Calculated properties

thermal ALD of TiN on N/Ti-terminated TiN(100) from Ti(CH3)2Cp2, then NH3, doses: 10 Pa for 2 s then 100 Pa for 10 s, with 5 s purges
functional: a mean-field microkinetic model on rev-vdW-DF2 (worse than guessing on published processes)
remark: this model missed its lab check; the model lacks some of a nitride's states, so a lack of growth may be false; the model has no sink for the precursor's carbon, so any that stays limits growth; no growth of TiN, with solid C favoured; that may be false, as this functional puts deposition too far uphill
net N growth per cycle (200 °C): 0.00 atoms/nm²
net Ti growth per cycle (200 °C): 0.00 atoms/nm²